Calculated properties

Formula & Space group & System & Method & Remark & Result \\
\hline
rhombohedral dibismuth tritelluride & R$\bar{3}$m, No. 166 & Ni$_{\mathrm{i}}$ & HSE & - & closest nickel–tellurium distance, charge state +2 2.55 Å; closest nickel–tellurium distance, charge state +1 2.55 Å \\
2H-molybdenum(IV) telluride & - & Ni$_{\mathrm{Mo}}$ & r2SCAN+rVV10 & this charge state isn't settled & closest nickel–tellurium distance, charge state -1 2.58 Å; Δr(Ni) from the lattice site, q = -1 0.05 Å; closest nickel–tellurium distance, charge state -2 2.47 Å; Δr(Ni) from the lattice site, q = -2 0.76 Å \\